crystal	symmetry	system	functional	result
orthorhombic Zr₅In	Cmmm	on the lattice of Ti5In	PBEsol	average nearest-neighbor distance ⟨d_NN⟩ 2.878 Å; average distance from the Zr site to its 12 nearest neighbors 2.902 Å
La4PtSe3	Cmmm	+1% uniaxial strain along [010], other dimensions held	r2SCAN	average nearest-neighbor distance ⟨d_NN⟩ 3.005 Å; shortest center-to-vertex distance in the Se coordination polyhedron 3.039 Å; largest Se–ligand distance in the first coordination shell 3.162 Å